First-principles data

alpha-cristobalite SiO2 (101) surface carrying 4.9 × 10¹⁴ single silanols/cm², band of the O-H stretch of hydrogen-bonded OH bonded to Si (one mode per cell) at the reacting site after the step O-HfCl3* + H2O2 → O-HfCl2(OOH)* + HCl (earlier: HfCl4 binds at O-H and loses Cl as HCl), simulation cell of 1.6 nm²; r²SCAN+rVV10 (remark: the product may have lower forms); average length of the bonds undergoing the stretching vibration: 0.974 Å; k∥ (Cartesian, interatomic, along the bond): 43.4 eV/Å²; hydrogen-to-oxygen distance in the hydrogen bond: 1.85 Å